{"formula": "GeSi2O6", "sg": "C2", "xc": "PBEsol", "electron effective mass [m₀]": 0.52}
{"formula": "Ga5AlN6", "sg": "Cm", "case": "biaxial ε∥ = +3%, (001) plane", "xc": "PBE", "maximum distance from Al to its first-shell neighbors [Å]": 1.960, "strain component in the direction normal to (001) [%]": -2.082}
{"formula": "GeSi4C7", "sg": "P-6", "xc": "PBE+D3", "computed band gap [eV]": 0.2}
{"formula": "PbSi5C3Ge3", "sg": "P3m1", "case": "P = 4 GPa", "xc": "rev-vdW-DF2", "lattice parameter a [Å]": 3.068, "unit cell dimension c [Å]": 22.27, "density ρ [g/cc]": 5.503, "mean nearest-neighbor separation [Å]": 2.204, "shortest bond length from Ge to its first coordination sphere [Å]": 2.425, "maximum distance from Ge to its first-shell neighbors [Å]": 2.649}